DFT results

With r2SCAN with HSE06 band edges, we obtain for P on C's site in 6H-SiC (P63mc) (site 2b at 1/3 2/3 0.71, in the growth that favours it most) (remark: further charges may be stable) an E_form at the VBM (q = +1) of -0.06 eV and an E_form at the VBM (q = 0) of 2.77 eV.
Calculations on Cl migration by the vacancy mechanism in Al2O3 (R-3c) (corundum, on O's site, paired with a vacancy of O, charge +1) with r2SCAN (remark: At the highest saddle the closed shell isn't the lowest electronic state) yield a migration energy barrier Em parallel to the (0 0 1) plane of 4.98 eV, an energy at the top of the highest solute-atom jump of 4.73 eV and an upper bound for the barrier height of long-range 3-D migration of 5.16 eV.